* hydroxylated α-quartz SiO2(10-10) with 7.6 vicinal silanols nm⁻², etch step (*O)SiF3 + HCl(g) → *OH + SiClF3(g) (HCl breaking the last Si-O back bond; once the site has reacted with 2 HF), supercell cross-section 1.31 nm²: transition-state theory on HSE06-D3(BJ)//r2SCAN+rVV10 (remark: r2SCAN+rVV10 missed its lab check on barriers; a higher saddle may lie on the way) log10 of the reaction rate per free site in s⁻¹ from the gas phase at 1 Torr and 25 °C -16.9, log10 of the reaction rate per free site in s⁻¹ from the gas phase at 1 Torr and 250 °C -8.9, log10 of the reaction rate per free site in s⁻¹ from the gas phase at 1 Torr and 600 °C -4.5, log10 of the forward rate constant (s⁻¹) at 25 °C, starting from the adsorbed reactant -12.7, log10 of the forward rate constant (s⁻¹) at 250 °C, starting from the adsorbed reactant -2.2, log10 of the forward rate constant (s⁻¹) at 600 °C, starting from the adsorbed reactant 3.4